Computed values

According to DFT (PBEsol), Ca3SeTe2 [P-3m1, trigonal] has an average electron effective mass of 0.34 m_0.
According to DFT (PBEsol), Mg3HgO4 [Imm2] has an average electron effective mass of 0.24 m_0.
At the optB86b-vdW level, Mg6S2Te3Se [P1, triclinic] shows an average electron effective mass of 0.20 m_0.
According to DFT (PBEsol), Ga4AlN5 [R3m] has an average electron effective mass of 0.19 m_0.
At the DFT (PBEsol) level, RbK4AgSb2 [R-3m, rhombohedral] shows an average electron effective mass of 0.17 m_0.
At the r2SCAN meta-GGA level, Ba3Lu2O6 [I4/mmm] shows an average electron effective mass of 1.13 m_0.
According to r2SCAN meta-GGA, Cs2PbCl4Br2 [I4/mmm, tetragonal] has an average electron effective mass of 0.44 m_0.
At the r2SCAN meta-GGA level, Ca6SeTe2S3 [C2, monoclinic] (remark: doubtful) shows an average electron effective mass of 0.41 m_0.
At the DFT (PBEsol) level, CsNO3 [R32, rhombohedral] shows an average electron effective mass of 1.67 m_0.
According to MN15-L, Cd3ZnSe2Te2 [Amm2, orthorhombic] has an average electron effective mass of 0.10 m_0.
According to HSE06 hybrid DFT, MgZn4Se5 [I-4m2, tetragonal] has an average electron effective mass of 0.15 m_0.
According to HSEsol+SOC, LiAgO2 [C2/c, monoclinic] has an average electron effective mass of 1.00 m_0.
At the HISS level, Pb3SnSe3S [Cm, monoclinic] (remark: doubtful: the cells may differ in a second way, such as a distortion that only some of them made, so their differences needn't come from the stated change) shows an average electron effective mass of 0.17 m_0.
At the r2SCAN meta-GGA level, CuAgSi2N2O2 [Pm, monoclinic] shows an average electron effective mass of 0.39 m_0.
According to r2SCAN+SOC, GaAl2BSb4 [Pm] has an average electron effective mass of 0.21 m_0.
At the DFT (PBEsol) level, LiTiPtIn [F-43m, cubic] (remark: doubtful: two programs disagree under PBEsol) shows an average electron effective mass of 1.39 m_0.